Formula & Symmetry & Theory & Result \\
\hline
Rb₂SrRu₂O₇ & I4/mmm & DFT-r2SCAN & electron effective mass for density of states calculations 0.96 m_e; conduction band effective density of states N_c at room temperature 2.4e+19 per cm³; E(next same-spin CB) − E(lowest CB) 0.02 eV; valence-band hole effective mass 3.3 m_e; hole density-of-states effective mass 6.8 m_e; effective DOS N_v (T = 300 K) 4.5e+20 per cm³ \\
CdBr2 & R-3m & r²SCAN+rVV10 & electron effective mass for density of states calculations 0.29 m_e; conduction band effective density of states N_c at room temperature 3.8e+18 per cm³; energy separation between the two lowest conduction bands 1.04 eV; valence-band hole effective mass 2.7 m_e; hole density-of-states effective mass 11 m_e; effective DOS N_v (T = 300 K) 9.6e+20 per cm³ \\
Y3ZrO6 & R-3 & DFT-r2SCAN & electron effective mass for density of states calculations 2.2 m_e; conduction band effective density of states N_c at room temperature 8.2e+19 per cm³; energy separation between the two lowest conduction bands 0.30 eV; valence-band hole effective mass 1.6 m_e; hole density-of-states effective mass 1.5 m_e; effective DOS N_v (T = 300 K) 4.7e+19 per cm³ \\
K₃Nd₂TmSe₆ & C2/m & r²SCAN+rVV10 & electron effective mass for density of states calculations 1.4 m_e; conduction band effective density of states N_c at room temperature 4e+19 per cm³; energy separation between the two lowest conduction bands 0.28 eV; valence-band hole effective mass 0.73 m_e; hole density-of-states effective mass 1.3 m_e; effective DOS N_v (T = 300 K) 3.9e+19 per cm³ \\
BaNi(PO4)2 & C2/m & r²SCAN+U & electron effective mass for density of states calculations 5.2 m_e; conduction band effective density of states N_c at room temperature 3e+20 per cm³; energy separation between the two lowest conduction bands 0.38 eV; valence-band hole effective mass 5.2 m_e; hole density-of-states effective mass 11 m_e; effective DOS N_v (T = 300 K) 9.7e+20 per cm³ \\
Cs₂KAsBr₆ & Fm-3m & r²SCAN+rVV10 & electron effective mass for density of states calculations 1.4 m_e; conduction band effective density of states N_c at room temperature 4e+19 per cm³; energy separation between the two lowest conduction bands 0.55 eV; valence-band hole effective mass 3.1 m_e; hole density-of-states effective mass 9.6 m_e; effective DOS N_v (T = 300 K) 7.4e+20 per cm³ \\
Bi₃SCl₇ & P3m1 & r²SCAN+rVV10 & electron effective mass for density of states calculations 0.97 m_e; conduction band effective density of states N_c at room temperature 2.4e+19 per cm³; energy separation between the two lowest conduction bands 0.58 eV; valence-band hole effective mass 4.7 m_e; hole density-of-states effective mass 11 m_e; effective DOS N_v (T = 300 K) 8.8e+20 per cm³ \\
BaAg₂ZrBr₈ & P-1 & r²SCAN+rVV10 & electron effective mass for density of states calculations 2.7 m_e; conduction band effective density of states N_c at room temperature 1.1e+20 per cm³; energy separation between the two lowest conduction bands 0.05 eV; valence-band hole effective mass 3.7 m_e; hole density-of-states effective mass 5.6 m_e; effective DOS N_v (T = 300 K) 3.3e+20 per cm³ \\
Mg₂InPN₄ & Pmn2₁ & DFT-r2SCAN & electron effective mass for density of states calculations 0.31 m_e; conduction band effective density of states N_c at room temperature 4.2e+18 per cm³; energy separation between the two lowest conduction bands 1.39 eV; valence-band hole effective mass 2.0 m_e; hole density-of-states effective mass 4.3 m_e; effective DOS N_v (T = 300 K) 2.3e+20 per cm³ \\
KRa₂BiO₅ & Immm & DFT-r2SCAN & electron effective mass for density of states calculations 0.59 m_e; conduction band effective density of states N_c at room temperature 1.1e+19 per cm³; energy separation between the two lowest conduction bands 2.26 eV; valence-band hole effective mass 3.3 m_e; hole density-of-states effective mass 6.2 m_e; effective DOS N_v (T = 300 K) 3.9e+20 per cm³ \\
potassium selenate tellurate & C2/c & DFT-r2SCAN & electron effective mass for density of states calculations 0.69 m_e; conduction band effective density of states N_c at room temperature 1.4e+19 per cm³; energy separation between the two lowest conduction bands 0.42 eV; valence-band hole effective mass 20 m_e; hole density-of-states effective mass 16 m_e; effective DOS N_v (T = 300 K) 1.6e+21 per cm³ \\
C₁₀H₁₄Cl₂MnN₂O₂ & P-1 & r²SCAN+rVV10 & electron effective mass for density of states calculations 8.9 m_e; conduction band effective density of states N_c at room temperature 6.7e+20 per cm³; E(next same-spin CB) − E(lowest CB) 0.06 eV; hole density-of-states effective mass 13 m_e; effective DOS N_v (T = 300 K) 1.2e+21 per cm³; ΔE to next VB (same spin) 0.56 eV \\
Tl3NdAc2Te6 & C2/m & r²SCAN+rVV10 & electron effective mass for density of states calculations 1.5 m_e; conduction band effective density of states N_c at room temperature 4.5e+19 per cm³; energy separation between the two lowest conduction bands 0.15 eV; valence-band hole effective mass 0.28 m_e; hole density-of-states effective mass 0.27 m_e; effective DOS N_v (T = 300 K) 3.4e+18 per cm³ \\
CsMnScCl₆ & P312 & r²SCAN+U+rVV10 & electron effective mass for density of states calculations 6.8 m_e; conduction band effective density of states N_c at room temperature 4.4e+20 per cm³; E(next same-spin CB) − E(lowest CB) 0.02 eV; absolute energy difference between the majority- and minority-spin conduction band edges 0.05 eV; valence-band hole effective mass 11 m_e; hole density-of-states effective mass 10 m_e \\
C15H18INO & P-1 & r²SCAN+rVV10 & electron effective mass for density of states calculations 9.0 m_e; conduction band effective density of states N_c at room temperature 6.7e+20 per cm³; energy separation between the two lowest conduction bands 0.47 eV; valence-band hole effective mass 5.0 m_e; hole density-of-states effective mass 4.5 m_e; effective DOS N_v (T = 300 K) 2.4e+20 per cm³ \\
CaPaAsO₂ & I4mm & DFT-r2SCAN & electron effective mass for density of states calculations 0.81 m_e; conduction band effective density of states N_c at room temperature 1.8e+19 per cm³; energy separation between the two lowest conduction bands 0.42 eV; valence-band hole effective mass 0.47 m_e; hole density-of-states effective mass 1.7 m_e; effective DOS N_v (T = 300 K) 5.7e+19 per cm³ \\
BaSr₂As₂ & P-3m1 & r²SCAN+rVV10 & electron effective mass for density of states calculations 1.6 m_e; conduction band effective density of states N_c at room temperature 4.9e+19 per cm³; energy separation between the two lowest conduction bands 1.16 eV; valence-band hole effective mass 1.7 m_e; hole density-of-states effective mass 7.8 m_e; effective DOS N_v (T = 300 K) 5.5e+20 per cm³ \\
Ca₂W₃O₈ & Cm & r²SCAN+U & electron effective mass for density of states calculations 14 m_e; conduction band effective density of states N_c at room temperature 1.3e+21 per cm³; energy separation between the two lowest conduction bands 0.75 eV; valence-band hole effective mass 3.0 m_e; hole density-of-states effective mass 6.8 m_e; effective DOS N_v (T = 300 K) 4.5e+20 per cm³ \\
TbMoO4Cl & C2/m & DFT-r2SCAN & electron effective mass for density of states calculations 1.5 m_e; conduction band effective density of states N_c at room temperature 4.6e+19 per cm³; energy separation between the two lowest conduction bands 0.36 eV; valence-band hole effective mass 1.7 m_e; hole density-of-states effective mass 9.7 m_e; effective DOS N_v (T = 300 K) 7.6e+20 per cm³ \\
Y₅O₄F₇ & C2 & DFT-r2SCAN & electron effective mass for density of states calculations 1.4 m_e; conduction band effective density of states N_c at room temperature 4.4e+19 per cm³; energy separation between the two lowest conduction bands 0.01 eV; valence-band hole effective mass 2.1 m_e; hole density-of-states effective mass 4.4 m_e; effective DOS N_v (T = 300 K) 2.3e+20 per cm³ \\
K₂VS₃ & P-1 & r²SCAN+rVV10 & electron effective mass for density of states calculations 3.5 m_e; conduction band effective density of states N_c at room temperature 1.6e+20 per cm³; energy separation between the two lowest conduction bands 0.34 eV; valence-band hole effective mass 6.4 m_e; hole density-of-states effective mass 9.1 m_e; effective DOS N_v (T = 300 K) 6.9e+20 per cm³ \\
SrCa3Mg4Si8O24 & P2 & DFT-r2SCAN & electron effective mass for density of states calculations 0.45 m_e; conduction band effective density of states N_c at room temperature 7.6e+18 per cm³; energy separation between the two lowest conduction bands 1.30 eV; valence-band hole effective mass 4.3 m_e; hole density-of-states effective mass 5.6 m_e; effective DOS N_v (T = 300 K) 3.4e+20 per cm³ \\
Sr₂NpMoO₆ & P2₁/c & r²SCAN+U & electron effective mass for density of states calculations 13 m_e; conduction band effective density of states N_c at room temperature 1.2e+21 per cm³; E(next same-spin CB) − E(lowest CB) 0.00 eV; absolute energy difference between the majority- and minority-spin conduction band edges 0.47 eV; valence-band hole effective mass 3.7 m_e; hole density-of-states effective mass 2.1 m_e \\
Fr₂ZnFe(CN)₆ & Fm-3m & DFT-r2SCAN & electron effective mass for density of states calculations 10 m_e; conduction band effective density of states N_c at room temperature 8.1e+20 per cm³; energy separation between the two lowest conduction bands 0.00 eV; valence-band hole effective mass 3.5 m_e; hole density-of-states effective mass 13 m_e; effective DOS N_v (T = 300 K) 1.2e+21 per cm³ \\
CsMnAmSe₃ & Cmcm & r²SCAN+rVV10 & electron effective mass for density of states calculations 12 m_e; conduction band effective density of states N_c at room temperature 1e+21 per cm³; E(next same-spin CB) − E(lowest CB) 0.00 eV; valence-band hole effective mass 1.6 m_e; hole density-of-states effective mass 2.6 m_e; effective DOS N_v (T = 300 K) 1e+20 per cm³ \\
calcium chloride hydroxide & P3m1 & r²SCAN+rVV10 & electron effective mass for density of states calculations 0.43 m_e; conduction band effective density of states N_c at room temperature 7.1e+18 per cm³; energy separation between the two lowest conduction bands 1.35 eV; valence-band hole effective mass 1.9 m_e; hole density-of-states effective mass 3.9 m_e; effective DOS N_v (T = 300 K) 1.9e+20 per cm³ \\
Mn₃Sn₃Te₂O₁₆ & Cm & r²SCAN+U & electron effective mass for density of states calculations 4.0 m_e; conduction band effective density of states N_c at room temperature 2e+20 per cm³; E(next same-spin CB) − E(lowest CB) 1.13 eV; absolute energy difference between the majority- and minority-spin conduction band edges 0.01 eV; valence-band hole effective mass 3.7 m_e; hole density-of-states effective mass 4.5 m_e \\
K₂Pt(CN)₄I₂ & P2₁/c & DFT-r2SCAN & electron effective mass for density of states calculations 2.2 m_e; conduction band effective density of states N_c at room temperature 8.1e+19 per cm³; energy separation between the two lowest conduction bands 0.06 eV; valence-band hole effective mass 1.9 m_e; hole density-of-states effective mass 4.1 m_e; effective DOS N_v (T = 300 K) 2e+20 per cm³ \\
C₈H₂₁O₄PS & P-1 & r²SCAN+rVV10 & electron effective mass for density of states calculations 2.7 m_e; conduction band effective density of states N_c at room temperature 1.1e+20 per cm³; energy separation between the two lowest conduction bands 0.41 eV; hole density-of-states effective mass 19 m_e; effective DOS N_v (T = 300 K) 2.1e+21 per cm³; energy spacing of the two uppermost valence bands 0.01 eV \\
In₇IrVO₈ & F-43m & DFT-r2SCAN & electron effective mass for density of states calculations 0.29 m_e; conduction band effective density of states N_c at room temperature 3.8e+18 per cm³; E(next same-spin CB) − E(lowest CB) 0.36 eV; valence-band hole effective mass 24 m_e; hole density-of-states effective mass 10 m_e; effective DOS N_v (T = 300 K) 8.4e+20 per cm³ \\
K3Bi5Cu2S10 & Pnnm & r²SCAN+rVV10 & electron effective mass for density of states calculations 2.1 m_e; conduction band effective density of states N_c at room temperature 7.6e+19 per cm³; energy separation between the two lowest conduction bands 0.00 eV; valence-band hole effective mass 1.3 m_e; hole density-of-states effective mass 6.1 m_e; effective DOS N_v (T = 300 K) 3.8e+20 per cm³ \\
PbCeAg₂Br₈ & P-1 & r²SCAN+rVV10 & electron effective mass for density of states calculations 32 m_e; conduction band effective density of states N_c at room temperature 4.6e+21 per cm³; energy separation between the two lowest conduction bands 0.10 eV; valence-band hole effective mass 2.3 m_e; hole density-of-states effective mass 5.0 m_e; effective DOS N_v (T = 300 K) 2.8e+20 per cm³ \\